{"formula": "Nb3TaMo4", "sg": "P4/mmm", "xc": "PET-MAD-S 1.6 (machine-learned potential)", "Hill-averaged shear modulus GH [GPa]": 65.86, "Hill-averaged Young's modulus [GPa]": 173.5, "single-crystal elastic constant C11 [GPa]": 280.6, "single-crystal elastic constant C12 [GPa]": 96.95, "single-crystal elastic constant C13 [GPa]": 97.56, "single-crystal elastic constant C33 [GPa]": 279.0}
{"formula": "NiZrO3", "sg": "R-3", "xc": "MACE-MPA-0 (machine-learned potential)", "remark": "without LO-TO splitting", "ω_max(Γ) [cm-1]": 622}
{"formula": "V2Al", "sg": "Cmcm", "case": "at 3 GPa", "xc": "PBEsol", "electronic density of states near the Fermi level (within about 0.2 eV) [states/eV per atom]": 0.881}
{"formula": "Mg2HgGe", "sg": "Fm-3m", "xc": "PET-MAD-S 1.6 (machine-learned potential)", "frequency of the lowest Γ-point optical mode (negative values denote imaginary frequencies) [cm-1]": 73.56}
{"formula": "Cd2Sn2S3Se", "sg": "Cm", "case": "on the lattice of Pb2Sn2S3Se", "xc": "r²SCAN", "remark": "without LO-TO splitting", "ω_max(Γ) [cm-1]": 264}
{"formula": "Ti2CuAl5", "sg": "Cmmm", "xc": "PET-MAD-S 1.6 (machine-learned potential)", "E_form [eV atom⁻¹]": -0.4}
{"formula": "ScPt2In", "sg": "I-4m2", "xc": "AM05", "E_form [eV atom⁻¹]": -0.9}
{"formula": "SrGa2", "sg": "P63/mmc", "xc": "PBEsol", "electrical resistivity at 300 K [μΩ cm]": 47}
{"formula": "SiC", "sg": "P-4m2", "xc": "SCAN", "electronic density of states near the Fermi level (within about 0.2 eV) [states/eV per atom]": 0.231}
{"formula": "PdAl", "sg": "P213", "case": "+2% biaxial strain in the (001) plane", "xc": "HSE06", "electronic density of states near the Fermi level (within about 0.2 eV) [states/eV per atom]": 0.216, "elastic strain energy [meV/atom]": 9.987, "half-trace of the in-plane stress tensor (compression negative) [GPa]": 5.279}
{"formula": "CsRb5Au4I2", "sg": "C2", "xc": "PBEsol", "remark": "doubtful", "orientationally averaged effective hole mass (harmonic average) [mₑ]": 1.790}
{"formula": "Zr4TiNbN6", "sg": "P3m1", "xc": "HSE06", "remark": "doubtful: it includes the strain energy of another functional's geometry", "E_form [eV atom⁻¹]": -1.7}
{"formula": "CuTaO3", "sg": "R-3c", "xc": "SevenNet-l3i5+D3(BJ) (machine-learned potential)", "frequency of the lowest Γ-point optical mode (negative values denote imaginary frequencies) [cm-1]": 54.80}
{"formula": "V3Cu2", "sg": "I4/mmm", "xc": "HSEsol", "electronic density of states near the Fermi level (within about 0.2 eV) [states/eV per atom]": 0.511}
{"formula": "Mg2CuAgAl2", "sg": "C2/m", "xc": "optB86b-vdW", "calculated band gap Eg [eV]": 0.0}
{"formula": "Al2WO6", "sg": "P-31m", "case": "-3.6% biaxial strain in (0001), no Poisson relaxation", "xc": "AM05", "calculated band gap Eg [eV]": 2.8}
{"formula": "MgYIr2Ga2", "sg": "P-3m1", "case": "biaxially strained by -2% in the (0001) plane", "xc": "r²SCAN", "cell parameter a [Å]": 4.230, "c-axis lattice parameter [Å]": 6.657, "theoretical density [g/cm3]": 10.26, "average nearest-neighbor distance ⟨dNN⟩ [Å]": 2.603, "shortest bond length from Ir to its first coordination sphere [Å]": 2.461, "longest Ir–X distance (X = first-shell neighbor) [Å]": 2.705}
{"formula": "PtAu2Zn", "sg": "P4mm", "xc": "PBEsol", "Debye temperature from elastic constants [K]": 203.7}
{"formula": "Re2As3P5", "sg": "P1", "xc": "HSE06", "E_form [eV atom⁻¹]": -0.3}
{"formula": "Bi4O4TeS", "sg": "Cmmm", "xc": "LAK", "electron band mass [mₑ]": 0.19}
{"formula": "α-BaHfP2O8", "case": "uniaxial strain ∥ [001]: -0.75%", "xc": "r²SCAN", "remark": "without LO-TO splitting", "ω_max(Γ) [cm-1]": 1199}
{"formula": "Ga2SbS4", "sg": "I4/m", "case": "+2.4% biaxial strain in (001), no Poisson relaxation", "xc": "HSE06", "remark": "doubtful: a missing or small moment may come from starting with too little spin, or none", "calculated band gap Eg [eV]": 0.0}
{"formula": "MoPdSe4", "sg": "P21/c", "xc": "r²SCAN", "aggregate shear-wave velocity VS [km/s]": 2.717, "Debye temperature from elastic constants [K]": 334.2}
{"formula": "MgAg2SiS4", "sg": "I-42m", "case": "pressurized to 4 GPa", "xc": "r²SCAN", "static dielectric constant κ": 7}